Simulation summary

Crystal	Method	Remark	log10 rate constant (upper bound, cm3 molecule-1 s-1, 100 °C, high-P limit)	log10 rate constant (upper bound, cm3 molecule-1 s-1, 200 °C, high-P limit)	log10 rate constant (upper bound, cm3 molecule-1 s-1, 300 °C, high-P limit)	log10 rate constant (upper bound, cm3 molecule-1 s-1, 400 °C, high-P limit)
homogeneous gas reaction in which TaI5 and AlCl3 swap ligands to yield TaClI4 and AlCl2I	collision-limit rate theory on r2SCAN-D4//ωB97X-D3(BJ)	not checked against measurements; no saddle was found, and the real rate may be far lower	-9.7	-9.6	-9.6	-9.6